An O atom (bonded to 1 In and 2 Ga at 1.80 to 2.17 Å) in amorphous InGaZnO4 of low density (5.53 g/cm³) (defect-free, quenched sample 5) was studied in r2SCAN (remark: such values missed their lab check; a learned potential made the glass), where its nuclear quadrupole coupling constant C_Q of ¹⁷O equals 5.18 MHz and its quadrupole asymmetry parameter η equals 0.70.